Simulation summary

r2SCAN run on CaRu₂GeAs (space group I4mm) finished: principal EFG component Vzz at the As site = 8.05 ×10²¹ V/m², electric field gradient asymmetry η at the arsenic nucleus = 0.00, As quadrupolar coupling magnitude = 60.5 MHz, max. NQR freq. (As) = 30.3 MHz
r2SCAN run on HfMn₄In (space group F4̄3m) finished: CIE 1976 lightness = 80, CIELAB red-green coordinate a* = -1, CIELAB b* (+ yellow, − blue) = 5, CIELAB chroma C* = 5
r²SCAN shifted to the HSE06 gap run on Ba₄InSbO₈ (space group Cmmm) finished: static index of refraction (electronic only) = 1.94, optical dielectric constant = 3.78, refractive index at 589 nm = 1.98, birefringence in the long-wavelength limit = 0.040, birefringence Δn at 589 nm = 0.045, Vd = 35
r2SCAN run on skutterudite LaPt₄Ge₁₂ finished: CIE 1976 lightness = 75, CIELAB red-green coordinate a* = 0.00, CIELAB b* (+ yellow, − blue) = -5, CIELAB chroma C* = 5